{"formula": "Hf2WIrO8", "sg": "Cmm2", "xc": "AM05", "DOS within ~0.4 eV of E_F [states/eV per atom]": 0.196}
{"formula": "PdAu2In", "sg": "I-4m2", "case": "neutral Au vacancy (site 2 of 2), 32-atom cell", "xc": "HSE12s", "DOS within ~0.4 eV of E_F [states/eV per atom]": 0.270}
{"formula": "La8AsP3Te4", "sg": "R-3m, rhombohedral", "xc": "GGA-PBEsol", "DOS within ~0.4 eV of E_F [states/eV per atom]": 0.413}
{"formula": "BaCaGa6SiGe", "sg": "Amm2", "xc": "GGA-PBEsol", "DOS within ~0.4 eV of E_F [states/eV per atom]": 0.273, "mixing energy relative to Ba2Ga6SiGe and Ca2Ga6SiGe in the Amm2 structure [meV atom⁻¹]": 6.203}
{"formula": "Si6C", "sg": "R3m, rhombohedral", "case": "neutral C_Si defect (site 5 of 12), 42-atom cell", "xc": "GGA-PBEsol", "DOS within ~0.4 eV of E_F [states/eV per atom]": 0.125}
{"formula": "V3RhAu", "sg": "I4mm", "xc": "GGA-PBEsol", "DOS within ~0.4 eV of E_F [states/eV per atom]": 0.902}
{"formula": "CaCuO2", "sg": "P4/mmm", "case": "Cd substituting for Cu, 12.5% Cd", "xc": "r²SCAN", "DOS within ~0.4 eV of E_F [states/eV per atom]": 0.157}
{"formula": "Sb3AsTe3", "sg": "C2/m, monoclinic", "case": "neutral V_As defect, 42-atom cell", "xc": "TM", "DOS within ~0.4 eV of E_F [states/eV per atom]": 0.255}
{"formula": "ZnCo2RhSc4", "sg": "R-3m, rhombohedral", "case": "Ir_Co defect, 12.5% Ir", "xc": "GGA-PBEsol", "DOS within ~0.4 eV of E_F [states/eV per atom]": 0.571, "total spin moment m_s of the cell [μ_B]": 0.000, "max. atomic spin moment m_s [μ_B]": 0.000}
{"formula": "Zr2Pt2Se7Te", "sg": "P3m1", "case": "Sc substituting for Zr (site 1 of 2), 1 in 6", "xc": "rev-vdW-DF2", "DOS within ~0.4 eV of E_F [states/eV per atom]": 0.199}
{"formula": "RhY2Mg", "sg": "P4/mmm, tetragonal", "case": "In_Mg defect, 1 in 8", "xc": "HSE", "DOS within ~0.4 eV of E_F [states/eV per atom]": 0.563}
{"formula": "In3Ti2", "sg": "P4/m, tetragonal", "case": "vanadium at the Ti position, 1 in 12", "xc": "HISS", "DOS within ~0.4 eV of E_F [states/eV per atom]": 0.299, "spin polarization ratio near the Fermi energy [%]": -0.56, "total spin moment m_s of the cell [μ_B]": 1.903, "max. atomic spin moment m_s [μ_B]": 2.732}
{"formula": "Sn2Pd6Sc", "sg": "P-62m, hexagonal", "case": "neutral Sc_Pd defect (13-fold site), 27-atom cell", "xc": "v2-sregTM", "DOS within ~0.4 eV of E_F [states/eV per atom]": 0.327}
{"formula": "Zn8Zr3Sc", "sg": "P3m1, trigonal", "case": "neutral Sc_Zr defect (next to 12 Zn and 4 Zr), 36-atom cell", "xc": "GGA-PBEsol", "DOS within ~0.4 eV of E_F [states/eV per atom]": 0.937}
{"formula": "RuTi3Zr2N6", "sg": "C2/m, monoclinic", "case": "C_N defect (site 1 of 2), 16.7% C", "xc": "mBEEF", "DOS within ~0.4 eV of E_F [states/eV per atom]": 0.502}
{"formula": "AuPt5Mg6", "sg": "P2/m, monoclinic", "case": "neutral Au_Mg defect (next to 2 Au, 4 Mg and 6 Pt), 24-atom cell", "xc": "r²SCAN+rVV10", "DOS within ~0.4 eV of E_F [states/eV per atom]": 0.224}
{"formula": "Sn4GeSi7", "sg": "Cm, monoclinic", "xc": "GGA-PBEsol", "remark": "doubtful: it relaxed to a cell whose proportions differ from the given one's by over 8%", "DOS within ~0.4 eV of E_F [states/eV per atom]": 0.108}
{"formula": "Ni7Pd", "sg": "P4/mmm, tetragonal", "case": "Pt_Ni defect (site 3 of 4), 14.3% Pt", "xc": "DFT-LDA", "DOS within ~0.4 eV of E_F [states/eV per atom]": 1.528, "spin polarization ratio near the Fermi energy [%]": -54.26, "total spin moment m_s of the cell [μ_B]": 4.378, "max. atomic spin moment m_s [μ_B]": 0.730}
{"formula": "Nb16Y2C9", "sg": "R3m, rhombohedral", "case": "far pair", "xc": "r²SCAN+SOC", "DOS within ~0.4 eV of E_F [states/eV per atom]": 0.549}
{"formula": "Ga4ZnAu3La2", "sg": "P-4m2, tetragonal", "xc": "HSE12", "DOS within ~0.4 eV of E_F [states/eV per atom]": 0.352}
{"formula": "CuSrBaO3", "sg": "C2/c, monoclinic", "xc": "GGA-PBEsol", "remark": "doubtful: it relaxed to a cell whose proportions differ from the given one's by over 8%", "DOS within ~0.4 eV of E_F [states/eV per atom]": 0.134, "mixing energy relative to Ba2CuO3 and Sr2CuO3 in the Immm structure [meV atom⁻¹]": 21.92}
{"formula": "Zn3Mg4", "sg": "R-3, rhombohedral", "xc": "r²SCAN+rVV10", "DOS within ~0.4 eV of E_F [states/eV per atom]": 0.292}
{"formula": "Al5Ir", "sg": "I4/mcm, tetragonal", "xc": "HSEsol", "DOS within ~0.4 eV of E_F [states/eV per atom]": 0.226}
{"formula": "ZnAgCaSi2", "sg": "I-4m2, tetragonal", "case": "Mg_Ag defect, 1 in 5", "xc": "DFT-LDA", "DOS within ~0.4 eV of E_F [states/eV per atom]": 0.194}